DFT results

Q: What does DFT-r2SCAN give for a neutral O-site vacancy in Sc6WO12 (No. 148) (site 18f at 0.02 0.18 0.88, O-rich)?
A: The E_form is 6.01 eV.

Q: What does DFT-r2SCAN give for a neutral Ta vacancy in TaNb2O6 (P42/mnm) (Ta-rich)?
A: The unrelaxed defect formation energy is 8.50 eV and the change in net magnetic moment is 0.3 μ_B.